Simulation summary

At the PBEsol ΔSCF on r2SCAN+rVV10 geometries level, a C atom (bonded to 3 H and Al; C-Al 1.97 Å) of intact adsorbed AlMe3 on α-quartz SiO₂(101̄0) with 7.6 vicinal ≡Si-OH per nm² (areal coverage of 0.76 per square nanometer) (remark: its lab check passed, but had no case like this) shows a C 1s core ionization energy (relative to the vacuum level of the surface with no adsorbate, calibrated using one experimental peak) of 288.39 eV.

At the r2SCAN ΔSCF on r2SCAN+rVV10 geometries level, a C atom (bonded to 3 H and Pt, and to Hf of the surface) of intact adsorbed Pt(MeCp)Me3 on clean m-HfO₂(1̄11) (areal coverage of 0.76 per square nanometer) (remark: its lab check passed, but had no case like this) shows a C 1s core ionization energy (relative to the vacuum level of the surface with no adsorbate, calibrated using one experimental peak) of 289.45 eV.